Simulation summary

Zn₃BeS₄ (R3m) by DFT-r2SCAN => volume 18 Å³/atom
Li₂TiS₃ (C2/m) by rev-vdW-DF2 => formation energy -1.4 eV/atom
LuBeScHfO6 (P21) by DFT-r2SCAN => net magnetic moment 0.0 μB/atom
Cs₁₂BaSn₅I₁₂ (P3m1), wavelength: 555, thickness: 200 by DFT-r2SCAN => yellowness b* 20, chroma C* 20, share of sunlight that a flat surface absorbs 73 %, transmittance of daylight through a film 200 nm thick 6 %, width of the hyperbolic range of photon energy 0.20 eV, contrast of the reflectance between polarisations at 555 nm 2 points
U₄WMo (P6/mmm) by DFT (LDA) => bulk modulus 212 GPa
Th₃P₄ (thorium(IV) phosphide) (I4̄3d), temperature: 600, bands: hse06, carriers: electrons, doping: 19 by AMSET without the carriers' screening of phonons (r2SCAN's bands fitted to HSE06's, with spin-orbit coupling) => Seebeck coefficient with 10¹⁹ electrons per cm³ at 600 K by AMSET -292 μV/K, peak power factor with electrons at 600 K by AMSET 21.4 μW/(cm K²), peak power factor with electrons at 600 K by AMSET along the best axis 21.4 μW/(cm K²), ratio of the best axis's peak power factor with electrons at 600 K by AMSET to the worst axis's at that doping 1.0, peak figure of merit with electrons at 600 K for an assumed lattice 0.69
MgCdSb₄ (F222) by r2SCAN+rVV10 => volume 31 Å³/atom
rutile palladium dioxide by DFT-r2SCAN (remark: the magnetic order is undecided) => net magnetic moment 0.0 μB/atom
CaMgSnO₄ (P2₁/c) by DFT-r2SCAN => volume 11 Å³/atom
TbTe (Fm-3m) by r2SCAN+rVV10, for the best-conducting or the mean polarisation (remark: above a zero of ε1 at 2.33 eV that is too damped to count) => energy of the lowest plasmon for the best-conducting or the mean polarisation 13.96 eV
HfGeO₄ (hafnium germanate) (I4₁/a), temperature: 300, grain: 20 by Boltzmann equation in PET-MAD, on a structure that the potential relaxed and DFT didn't => mean lattice thermal conductivity in grains of 20 nm at 300 K by the Boltzmann equation in a learned potential 4.65 W/(m K)
Hf₄C₃ (Cmmm), spin-orbit: if heavy by the Boltzmann equation for a metal (on r2SCAN's electron-phonon coupling, with PBEsol's spin-orbit correction) => phonon-limited resistivity at 300 K in r2SCAN, with any correction for spin-orbit coupling 34.54 μΩ cm, phonon-limited resistivity at 300 K along the best direction in r2SCAN, with any correction for spin-orbit coupling 30.97 μΩ cm, ratio of the highest to the lowest resistivity by direction in r2SCAN, with any correction for spin-orbit coupling 1.32, mean free path of electrons at 300 K in r2SCAN, with any correction for spin-orbit coupling 5.9 nm, Drude lifetime of the electrons at 300 K 13.1 fs, resistivity at 300 K of a square wire 8 nm wide in r2SCAN, with any correction for spin-orbit coupling 51.4 μΩ cm
(001) Pb₂ThZrO₆ surface (Pmma) by DFT-r2SCAN => ionization energy 5.0 eV
Al₂B₃ (R3̄m) by DFT (LDA) => shear modulus 108 GPa, Young's modulus 269 GPa
ZnAlON (R3m) by evGW0 from r2SCAN => least direct gap by evGW0 4.61 eV
Lu₃TaO₇ (C222₁) by DFT-r2SCAN => formation energy -3.7 eV/atom